- Si(110), H-capped at every top Si atom, with F in place of 0.8 H per nm², cell area 1.25 nm²: r²SCAN+rVV10 (remark: from a provisional projection) back-bond strength as mean ICOHP before modification, Si–Si bonds that stay intact at surface Si bonding to 1 added F -5.56 eV, mean ICOHP of remaining silicon–silicon back bonds after the modification at surface Si attached to 1 added F -5.70 eV